Simulation summary

a-HfO2 (6.7 OH/nm²), reaction O-H* + Hf(MeCp)2Me2 → O-Hf(MeCp)2Me* + CH4 (Hf(MeCp)2Me2 = dimethylbis(methylcyclopentadienyl)hafnium) at a full inhibitor layer of butanethiol (bound by BuSH + OH* → C4H9S* + H2O; 3.3 per nm²), supercell area 1.19 nm², p_gas = 10 Pa | transition-state theory on optB88-vdW//r2SCAN+rVV10 (remark: not checked against measurements; a surface atom is drawn up, over an unknown barrier; an unconfirmed saddle; one patch of a glass that a learned potential made; with estimated vibrations) | log10 of the surface reaction rate constant relative to the adsorbed state, k in s⁻¹, T = 250 °C -8.8
Al0.75Sc0.25N:La (12.5 cat%), layered hexagonal structure with the layers fixed flat, relaxed lattice parameters and positions (zero stress), one Al30Sc12La6N48 SQS, no configurational averaging | r2SCAN+rVV10 | V per cation 23.87 Å3 | ratio of lattice constants c/a 1.225
O(2×1)/Mo(110) with threefold-hollow adsorption at θ_O = 0.5, Al atom (in CH3AlCl; bonded to C and Cl, and to 2 O of the surface) of reacted AlMe2Cl (split into CH3AlCl (on Mo and O) and CH3 (on Mo)), θ = 0.89 nm⁻² | PBEsol ΔSCF on r2SCAN+rVV10 geometries (remark: not checked against measurements; other products may be lower) | shift in Al 2p3/2 binding energy from that of Al bonded to 2 C and Cl in gas-phase dimethylaluminum chloride (DMAC), after adding the surface's pre-adsorption work function -1.08 eV
rock-salt MgO with 1 Be for Mg in 16 formula units, (111) film clamped to the lattice of VN, space group Cm, pseudocubic axes a ≤ b ≤ c | r2SCAN+rVV10 (remark: this method missed its lab check; r2SCAN+rVV10 missed a lab check of how strain shifts anatase's soft mode) | soft-mode frequency along the a axis 427 cm-1 | soft-mode wavenumber along b 427 cm-1 | soft-mode frequency (E ∥ c) 387 cm-1 | fraction of the a-axis ionic permittivity due to the soft mode 0.17 | soft-mode fraction of the ionic dielectric constant along b 0.17 | relative weight of the soft mode in the phonon part of the permittivity (E ∥ c) 0.14
La2Ru3Ge5 in Ibam, #72, crystal structure from r2SCAN, cell edges c, a, b in order of increasing length | r2SCAN | average Fermi velocity 3.53 ×10⁵ m/s
perovskite polymorph of BaSnO3, (001) film at +1% biaxial strain, space group Fmmm, pseudocubic axes a ≤ b | PBEsol (remark: the same calculation in PBEsol on the r2SCAN+rVV10 structure missed its lab check; its symmetry isn't settled; the gap is narrow, which makes responses unsure) | clamped-ion permittivity ε∞,a 5.10 | ε^∞_bb 5.13 | electronic (ion-clamped) permittivity along c 5.08
porous OSG low-k dielectric (SiCOH) with Si:CH3 = 3:2 (represented by Si27C18O45H54), reaction Si-CH3 + HCl → Si-Cl + CH4 of one molecule with one Si-CH3 bond, at one 1.84 Å bond picked for a low transition state, with the attacked Si bonded to O at 1.61, O at 1.63, O at 1.63 and C at 1.84 Å, and the leaving C to 3 H and 1 Si at angles of 111°, 111° and 112° to the bond | rev-vdW-DF2 on r2SCAN+rVV10 geometries (remark: barely checked against measurements; the glass is a bond-switching model; probably about 0.2 eV too low, to judge by coupled cluster on molecules) | transition-state energy relative to the gas-phase molecule and pristine glass 1.43 eV | activation energy Ea from the lowest-energy pre-reaction state at the bond 1.86 eV
β-Ga2O3 in C2/m, N on O's site next to interstitial Ga, charge 0, on the O site with 3 Ga at 1.84 to 1.94 Å, atom: N with 4 Ga at 1.88 to 1.98 Å, part of the defect | r2SCAN | N Bader charge q (ground state) -1.61 e
zinc-blende Si0.5Ge0.5, Si vacancy defect paired with a Ge vacancy defect, an ordered alloy, charge -3, spin 1/2, about C1 symmetry, nucleus: Si with 4 Ge at 2.41 to 2.45 Å, 5.57 Å from the atom with the most spin | HSE06 (remark: sensitive to the k-mesh; rough, as it's sensitive to the k-mesh; the isotropic part lacks core polarization) | isotropic hyperfine interaction with the ²⁹Si nucleus -32.0 MHz | anisotropic HF interaction constant b for ²⁹Si (defined by A∥ = a + 2b) -4.13 MHz
(0001)-oriented α-Al2O3 with a hydroxylated surface, 15.3 bridge-bonded OH per nm², reaction O-H* + SiH(NMe2)3 → O-SiH(NMe2)2* + HNMe2 (first ligand exchange), cell cross-section 1.37 nm² parallel to the surface | r2SCAN+rVV10 (remark: this method missed its lab check on barriers; a more strongly bound state lies off this path) | barrier height referenced to the adsorbed state 1.40 eV | energetic span δE, max(Ej − Ei) with state j after state i, desorption included 1.40 eV
an As dangling bond (backed by three Ga) near the interface of HfO2 on GaAs(110), 1.2 Å into the GaAs from interface 2, the lower (110) face of GaAs against HfO2, total charge +1, reaction: As-H + H in a bond of the channel → bare As + H2 | HSE06 (remark: one path at one site in one model; the bonds that change differ from those named; the H2 is bound to the site; a doubtful saddle; no saddle lies above both ends; a lower spin state wasn't relaxed; not checked against measurements) | forward energy barrier 1.98 eV
reaction IrCl(PF3)2⁺(g) → Ir(PF3)2⁺(g) + Cl(g) | ωB97M-V//ωB97X-D3(BJ) (remark: not checked against measurements) | energy change on dissociation at 0 K 3.05 eV
scission of RhI2* into RhI* and I* on Si-terminated MnP-type RhSi(011) (cell axes ordered b < a < c) | RPBE//rev-vdW-DF2 (remark: the top lies below the separated reactants or products) | activation barrier relative to the adsorbed reactant 0.21 eV
M-phase (P21/c) Hf0.5Zr0.5O2 (-111) film with 6 layers of metal ions and vacuum on both sides, Hf and Zr in alternate planes, bare, doped with 1 Ti for Hf per 44 Å² cell, dopants in the second cation layer | r2SCAN+rVV10 (remark: this method missed its lab check) | energy change on moving Ti from the slab centre to this site (negative if favourable) 0.023 eV per Ti
gas-phase dissociation Nb(O)Me3 → NbMe3 + O | ωB97M-V//ωB97X-D3(BJ) (remark: not checked against measurements) | bond strength (BDE, 0 K) 7.95 eV
the Wulff shape of polar orthorhombic (Pca21) Hf0.5Zr0.5O2, polar axis c, bare, built from the faces (001), (010), (011), (100), (101), (110), (111) | r2SCAN+rVV10 (remark: not checked against measurements) | area share of the (101) faces 0.0 %
HCOOH adsorbed on the Co(0001) surface | optB88-vdW//rev-vdW-DF2 (remark: the same calculation in rev-vdW-DF2 missed its lab check on binding energies) | harmonic-oscillator adsorption free energy at 10 Pa, 200 °C 0.50 eV | harmonic-oscillator adsorption free energy at 10 Pa, 300 °C 0.74 eV | harmonic-oscillator adsorption free energy at 10 Pa, 400 °C 0.98 eV
gaseous MoO2EtCl, name: chloro(ethyl)dioxomolybdenum | binary-encounter-Bethe (BEB) theory on Hartree-Fock orbitals with an ωB97M-V threshold (remark: not checked against measurements; Hartree-Fock's electronic state may differ from DFT's) | ⟨σ_ion v⟩ for Maxwellian electrons at kT_e = 2 eV 1.3e-16 m³/s | ⟨σ_ion v⟩ for Maxwellian electrons at kT_e = 3 eV 1.5e-15 m³/s | ⟨σ_ion v⟩ for Maxwellian electrons at kT_e = 5 eV 1.3e-14 m³/s | ⟨σ_ion v⟩ for Maxwellian electrons at kT_e = 10 eV 8e-14 m³/s
gas-phase reaction GaMe3 + H2S → GaMe2(SH) + CH4 | PBE0-D3(BJ) (remark: not checked against measurements) | ΔrH(298 K) -117.4 kJ/mol | ΔS(298 K, 1 bar) for the reaction -8 J/(mol K)
a free-standing (11-20) film of 5 cation layers cut from wurtzite (P63mc) ZnO, bare | one-shot HSE06 on r2SCAN+rVV10 orbitals and geometries (remark: not checked against measurements; the k-mesh can miss a band edge) | electron affinity (EA) based on the bulk conduction band edge, averaged over the top and bottom surfaces 4.79 eV
otherwise hydrogen-terminated diamond(111), reaction H(g) + CH3* → CH2* + H2(g) (abstraction by a radical) at a surface C atom, next to an H-covered C atom, in-plane cell area 0.88 nm² | RPBE//r2SCAN+rVV10 (remark: r2SCAN+rVV10 missed its lab check on barriers) | barrier height referenced to the adsorbed state 0.26 eV | transition-state energy relative to the separated reactants 0.34 eV | Eb,rev referenced to the adsorbed products 0.67 eV | energetic span δE, max(Ej − Ei) with state j after state i, desorption included 0.34 eV
SiHMe3 adsorbed on Ru(0001), with a quarter layer of O in hcp hollows (2×2), coverage 0.99 per nm², reacted: split into SiC3H9 (on O) and H (on Ru), 1 Si-H bond opened | vdW-DF2 (remark: not checked against measurements; other products may be lower) | E_ads for reactive adsorption from the gas phase (negative if exothermic) -1.32 eV
amorphous-phase InGaZnO4, O atom (bonded to 1 Ga and 2 Zn; 3.95 Å from the defect) at an O vacancy holding one H (charge -1; as H on metal; the missing O was bonded to 1 In, 1 Ga and 2 Zn; nearest metals Zn at 1.9 Å, Zn at 2.1 Å, In at 2.7 Å, Ga at 2.7 Å and Zn at 3.1 Å) | r2SCAN (remark: such values missed their lab check; a learned potential made the glass; metals trap two of the electrons, and in HSE06 such forms are almost never as stable as charge +1) | oxygen-17 quadrupolar coupling C_Q 5.85 MHz | EFG tensor asymmetry 0.64
RuO4 adsorbed on bare θ-TaN(0001), ending in Ta, molecularly adsorbed at 1.12 per nm² | r2SCAN+rVV10 (remark: partly dissociated, with a bond stretched by over 18%; the surface is metastable, as it has a lower form; at best metastable, as a reacted form is lower in r2SCAN+rVV10) | length of the shortest adsorbate-to-surface O-Ta bond 2.08 Å | largest adsorption-induced change in Ru-O bond length 0.427 Å
the gas-phase ion-pair formation e⁻ + HfCl3(OtBu) → HfCl2(OtBu)⁺ + Cl⁻ + e⁻ | PBE0-D3(BJ)//ωB97X-D3(BJ) (remark: not checked against measurements) | minimum energy thermochemically required for the reaction at 0 K 8.64 eV
copper in Fm-3m, #225, substitutional-interstitial Ru-H pair (Ru on the Cu site), 108-site supercell, pair separation 1.73 Å, 4 common host neighbors, H coordinated by 5 Cu | r2SCAN | closest H-Cu contact 1.87 Å
purple plague in Fm-3m, #225, F hopping between interstitial positions | RPBE on rescaled r2SCAN geometries (remark: not checked against measurements; the barrier differs much at the rougher settings that chose the path; in at least one functional the barrier is too small to resolve) | migration barrier for 3D diffusion without ZPE correction 0.08 eV | migration energy Em for three-dimensional diffusion including r2SCAN ZPE 0.06 eV
aqueous half-reaction [FeF3(H2O)3] + e⁻ ⇌ [FeF3(H2O)2]⁻ + H2O | r2SCAN-D4/SMD//B3LYP-D4 with no outer waters and a literature proton hydration energy (remark: the same calculation in ωB97M-V/SMD missed its lab check; the method's mean absolute error on like measurements is 0.26 V) | standard reduction potential vs. SHE -0.65 V
a free-standing (001) film of 6 cation layers cut from monoclinic (P21/c) HfO2, 2×1 cell, bare, doped with 2 Al for Hf and 1 O vacancy per 53 Å² cell, dopants in the middle layers | r2SCAN+rVV10 (remark: not checked against measurements) | average effective coordination number (ECN) of aluminum atoms 4.5 | mean Al–ligand bond length 1.836 Å | average atoms-in-molecules (AIM) charge on aluminum 2.50 e | minimum Al–Al separation 3.45 Å | shortest Al–vacancy distance d(Al–V_O) 2.19 Å | mean bond-vector change far from the dopant atoms 0.06 Å
gas-phase diatomic VI dissociating to V + I | r2SCAN-D4//ωB97X-D3(BJ) (remark: not checked against measurements; includes a large, rough spin-orbit shift; a ground state's spin is unsure) | bond strength (BDE, 0 K) 3.61 eV
A-type lanthanum oxide, O vacancy defect, at the O site with 6 La neighbors (average distance 2.73 Å), spin moment 0 μB in the +2 charge state and 1 μB in the +1 charge state, with the +2 charge state in a metastable structure | r2SCAN + one-dimensional multiphonon theory with HSE06 coupling (remark: other routes probably dominate; depends on where the coupling is taken; such values missed their lab check badly, and real capture can be far faster) | σn(T = 300 K) for direct multiphonon capture of an electron at a defect of charge +2 4.4e-17 cm²
heavily aluminum-doped SiGe (F-43m, 1.5×10²¹ dopant atoms/cm³ on 6.25% of the germanium sites), atomically ordered alloy, neutral dopants on a regular lattice, r2SCAN cell of the dopant-free crystal, SOC off | TASK on r2SCAN geometries (remark: not checked against measurements) | doped-to-undoped band velocity ratio at the Fermi surface, corrected for supercell band folding 0.98 | unfolded spectral weight at the Fermi level 84 % | contribution of aluminum orbitals to the band on the Fermi surface (FS) 4.8 % | projected weight of the undoped band on the atom to be replaced, at the Fermi surface 3.8 %